The band of the O-H stretch of hydrogen-bonded OH bonded to Si (the lower in wavenumber of 2 such; one mode per cell) at the reacting site before the step O-H* + O-SiH3* → (O)2SiH2* + H2 (earlier: SiH3(NiPr2) binds at O-H and loses NiPr2 as HNiPr2) on amorphous SiO2 surface model (OH coverage = 4.1 nm⁻²) (cell area 1.5 nm²) was studied in r²SCAN+rVV10 (remark: one small patch, and a learned potential made the glass), where its mean length of the stretching bonds equals 0.977 Å, its Cartesian force constant between the bond's two atoms (along the bond) equals 41.4 eV/Å² and its hydrogen-bond length from H to O equals 1.69 Å.